Within r²SCAN, the neutral V_Zn defect (site 5 of 5) in Sr₂PtZn₇ (#115) (30-atom supercell, referenced to the pure elements) is found to have an energy of formation of 0.47 eV. Mg₂Ag₂BiSb (#74) was studied in HSE06 (remark: doubtful: it includes the strain energy of another functional's geometry), where its ΔH_mix relative to MgAgBi (P4/nmm) and MgAgSb (P4/nmm) equals 5.930 meV atom⁻¹. The (110) surface plane of Ga₂PSb (#122) (film thickness 4.1 Å) was studied in HSE06, where its E_surf equals 0.49 J/m2. Within r²SCAN, NaLiAg₄Cl₆ (#65) is found to have a G_Hill of 10.05 GPa, a Hill-averaged Young's modulus of 28.02 GPa, a ΔH_mix relative to NaAg₂Cl₃ (I4/mmm) and LiAg₂Cl₃ (I4/mmm) of 0.982 meV atom⁻¹, a ν_VRH of 0.394, an aggregate compressional wave velocity VP of 3.592 km s⁻¹ and a vt (polycrystal) of 1.501 km s⁻¹. The (11-20) surface of Cd3Hg2SeTe4 (R3m) (4.5 Å film) was studied in r2SCAN+D3(BJ)-ATM, where its electron affinity (EA) equals 3.49 eV. The (110) surface plane of NbRu₂Fe (#123) (film thickness 8.8 Å) was studied in LDA, where its calculated energy gap equals 0.00 eV. Within LDA, Zr₃ZnIn₂ (#123) (remark: doubtful: it includes the strain energy of another functional's geometry) is found to have a formation enthalpy of -0.36 eV/atom. SrNiH6 (R-3m) was studied in MACE-MPA-0+D3(BJ) (machine-learned potential), where its C44 equals 23.28 GPa, its ν_VRH equals 0.279, its aggregate compressional wave velocity VP equals 4.754 km s⁻¹, its vt (polycrystal) equals 2.634 km s⁻¹ and its Debye temperature derived from elastic moduli equals 418.1 K.